Computed values

Q: What does HSE give for S replacing O in Ca₄IrO₆ (R3̄c) (on 1 of 24 sublattice sites) (remark: doubtful: it includes the strain energy of another functional's geometry)?
A: The substitution energy is 2.54 eV.

Q: What does HSE give for Ir replacing Sr in Sr₂CuO₃ (distrontium cuprate) (Immm) (on 1 of 10 sublattice sites) (remark: doubtful: the reference from which the result counts may be unsound)?
A: The substitution energy is 7.46 eV.

Task: estimate the r2SCAN+SOC result for Sb replacing Ta in a sheet of TaSe₂ (tantalum diselenide) (on 1 of 12 sublattice sites) (remark: doubtful: it includes the strain energy of another functional's geometry).
Answer: substitution energy 2.99 eV

Task: estimate the r²SCAN result for Cr replacing Fe in Fe₂PtPdSi₂ (P4mm) (on 1 of 8 sublattice sites).
Answer: substitution energy 0.28 eV

Q: What does r²SCAN give for Ni replacing Ir (site 2 of 2) in V₃MnIr₄ (Cmmm) (on 1 of 16 sublattice sites) (remark: doubtful)?
A: The substitution energy is 0.71 eV.

Q: What does r2SCAN+D3(BJ) give for S replacing C in Zr₄CN₃ (P4/mmm) (on 1 of 4 sublattice sites)?
A: The substitution energy is 0.31 eV.

Q: What does HSE give for Zn substituting for Ti in half-Heusler TiPtGe (F-43m) (1 in 8) (remark: doubtful: it includes the strain energy of another functional's geometry)?
A: The substitution energy is 2.95 eV.

Task: estimate the vdW-DF result for In replacing Al in Y₂Cu₄AlGe₃ (P4̄m2) (on 1 of 4 sublattice sites) (remark: doubtful: it includes the strain energy of another functional's geometry).
Answer: substitution energy 0.98 eV

Q: What does r2SCAN+rVV10 give for Pd replacing vanadium in zircon-type lutetium orthovanadate (I4₁/amd) (on 1 of 6 sublattice sites)?
A: The substitution energy is 11.24 eV.

Q: What does N12 give for Cl replacing Se (site 3 of 3) in Cd₂Hg₃Se₃Te₂ (Cm) (on 1 of 9 sublattice sites) (remark: doubtful)?
A: The substitution energy is -0.38 eV.

Q: What does WC give for Si replacing Ga (next to 6 Co and 2 Fe) in FeCo₅Ga₆ (C2/m) (on 1 of 12 sublattice sites) (remark: doubtful: it includes the strain energy of another functional's geometry)?
A: The substitution energy is -0.66 eV.

Q: What does r²SCAN give for Mn substituting for V in VCr3 (P4/mmm) (1 in 8)?
A: The substitution energy is 0.54 eV.

Q: What does GGA-PBEsol give for Br replacing Te (site 2 of 2) in CsKNa₂Te₂ (P4mm) (on 1 of 8 sublattice sites)?
A: The substitution energy is 0.10 eV.

Task: estimate the HSE result for Cd substituting for In (site 2 of 2) in In2Ga5P7 (Cm) (1 in 4) (remark: doubtful: it includes the strain energy of another functional's geometry).
Answer: substitution energy 1.30 eV

Q: What does r²SCAN give for In replacing Mg in SrMg₂Rh (Cmcm) (on 1 of 16 sublattice sites)?
A: The substitution energy is -0.64 eV.

Task: estimate the MACE-MPA-0 (machine-learned potential) result for In replacing Sn (next to 3 Si and 1 Sn) in ordered Sn₀.₁₈₇₅Ge₀.₀₆₂₅Si₀.₇₅ (Cm) (on 1 of 9 sublattice sites).
Answer: substitution energy 0.39 eV

Task: estimate the PET-MAD-S 1.6 (machine-learned potential) result for Se replacing Cu (site 1 of 2) in tetragonal Cu₃AsS₄ (on 1 of 12 sublattice sites).
Answer: substitution energy 2.27 eV

Q: What does r2SCAN-L give for P replacing As (next to 3 Ga and 1 In) in ordered In₀.₅Ga₀.₅As (Pmm2) (on 1 of 12 sublattice sites) (remark: doubtful: it includes the strain energy of another functional's geometry)?
A: The substitution energy is -0.01 eV.

Q: What does GGA-PBEsol give for Ni replacing Pt (site 1 of 4) in Mg₂ZrPt₉ (P4/mmm) (on 1 of 18 sublattice sites)?
A: The substitution energy is 0.62 eV.

Task: estimate the r2SCAN+rVV10 result for Cu replacing Si in HfNi₂Si₂ (I4/mmm) (on 1 of 10 sublattice sites) (remark: doubtful: it includes the strain energy of another functional's geometry).
Answer: substitution energy 1.89 eV

Q: What does SevenNet-0 (machine-learned potential) give for H replacing F in SrPO₃F (strontium monofluorophosphate) (P2₁/c) (on 1 of 4 sublattice sites)?
A: The substitution energy is 3.43 eV.

Task: estimate the r²SCAN result for S replacing P (site 6 of 6) in In₄Ga₃P₆As (Imm2) (on 1 of 12 sublattice sites).
Answer: substitution energy 0.43 eV

Q: What does GGA-PBEsol give for Sb replacing S (site 5 of 8) in CdHg₂Zn₅S₈ (P3m1) (on 1 of 24 sublattice sites)?
A: The substitution energy is 2.85 eV.

Task: estimate the BLYP result for Bi substituting for Ta in ZnTa2O6 (P42/mnm) (1 in 8) (remark: doubtful: it includes the strain energy of another functional's geometry).
Answer: substitution energy 9.39 eV